{"compound": "Y2ScPdGa3Ge2", "space_group": "Amm2, no. 38", "method": "r²SCAN", "gallium 4s occupation number per atom": 1.1, "centroid of the occupied Ga 4s PDOS (EF = 0) [eV]": -6.96, "gallium 4p occupation number per atom": 2.2, "centroid of the occupied Ga 4p PDOS (EF = 0) [eV]": -3.70, "germanium 4s occupation number per atom": 1.3, "centroid of the occupied Ge 4s PDOS (EF = 0) [eV]": -9.14}
{"compound": "SrPd6Cu6", "space_group": "Immm, no. 71", "method": "r²SCAN", "EFG Vzz (Sr) [×10²¹ V/m²]": -0.55, "EFG asymmetry parameter η at the Sr site": 0.47, "magnitude of CQ(Sr) [MHz]": 4.08, "highest ν_NQR(Sr) [MHz]": 0.668}
{"compound": "HgMoO4", "space_group": "C2/c, no. 15", "method": "r²SCAN", "density of states effective mass for electrons [mₑ]": 2.0, "NC (300 K) [cm^-3]": 6.9e+19, "energy separation to the next conduction band [eV]": 0.08, "hole effective mass [mₑ]": 1.6, "hole DOS mass mdh [mₑ]": 2.9, "hole effective density of states (Nv) at room temperature [cm^-3]": 1.3e+20}
{"compound": "Cs2NaMnI6", "space_group": "P-3m1, no. 164", "method": "r²SCAN+U+rVV10", "nearest-neighbour Mn–I distance [Å]": 2.86, "nearest-neighbour Na–I distance [Å]": 3.08, "nearest-neighbour Cs–I distance [Å]": 4.02}
{"compound": "AgGeF6", "space_group": "C2/m, no. 12", "method": "r²SCAN+rVV10", "electron mass 5° off the ab-plane normal [mₑ]": 5.9, "electron mass parallel to the b-axis [mₑ]": 15, "electron mass 5° off the a-axis [mₑ]": 15}
{"compound": "VO2F", "space_group": "P1, no. 1", "method": "r²SCAN", "energy separation between the two highest valence bands [eV]": 0.13}
{"compound": "Y4N3", "space_group": "I4/mmm, no. 139", "method": "r²SCAN", "ε2 at 3 eV excluding the intraband (Drude) term": 5.7, "ε2 at 5 eV excluding the intraband (Drude) term": 5.8}
{"compound": "Ca2NpTcN5", "space_group": "Cmc2_1, no. 36", "method": "HSE", "calculated Eg^dir [eV]": 1.09}